Task: estimate the r2SCAN result for Cu-site Al at the symmetric tilt grain boundary with (101) boundary plane and [010] tilt axis in θ-CuAl2 (substituting for Cu on the boundary plane, one antisite atom per 0.92 nm²) (remark: not checked against measurements; a lower structure of the clean boundary exists).
Answer: E_seg vs. substitutional solute in bulk CuAl2 (E_seg < 0: segregation favored) -0.02 eV